[r2SCAN] V9ZnSi17 (C2): density of states N(E) averaged over approximately E_F ± 0.4 eV = 0.430 states/eV per atom